At the r²SCAN+rVV10 level, N adsorbed on Ge(100)-(2×1):H, one H per dimer atom (surface concentration 0.78E14 cm-2) (remark: at best metastable, as a reacted form is lower in r2SCAN+rVV10; a bond of the surface opens) shows a shortest bond from adsorbate N to surface Ge of 1.82 Å.